Crystal  Symmetry  System  Method  Remark  Result
tetragonal TiPd4  #87  -  LAK  doubtful: it includes the strain energy of another functional's geometry  energy of formation -0.4 eV/atom
rhombohedral HfSnPtSe6  #146  -2.4% biaxial strain in the (0001) plane  r2SCAN+rVV10  -  energy relative to the unstrained cell 11.23 meV/atom; mean in-plane stress, positive in tension -3.079 GPa
2H-SiC  -  +1.5% shear strain between [1-100] and [11-20]  rev-vdW-DF2  -  energy relative to the unstrained cell 1.445 meV/atom; shear stress 2.962 GPa
TaNi  P4/mmm  -  DFT-LDA  -  bulk modulus 241 GPa
orthorhombic PbCd2Te3  #44  -  MACE-MPA-0 (machine-learned potential)  -  energy of formation -0.4 eV/atom
AlB4N5  I-4  at 6 GPa  DFT (PBEsol)  without LO-TO splitting  top optical phonon 1051 cm-1
rhombohedral CsGaC2S6  #148  -  PET-OMat-S (machine-learned potential)  -  bulk modulus 21 GPa
WFe3Si2  P4/mmm  -  HSE12  -  calculated band gap 0.0 eV
monoclinic In3GaSe3S  #8  +0.5% uniaxial strain along [001]  rVV10  -  volume 29 Å³/atom
tetragonal Mn3Co4Pb  #139  -  DFT-LDA  -  density of states within about 0.2 eV of the Fermi level 0.753 states/eV per atom; spin polarisation near the Fermi level 77.21 %; largest spin moment on one atom 3.114 μB
tetragonal ZnCu5  #123  -  HSE06 hybrid DFT  -  calculated band gap 0.0 eV
C11b Ti2Pd  -  -  r2SCAN meta-GGA  without LO-TO splitting  top optical phonon 314 cm-1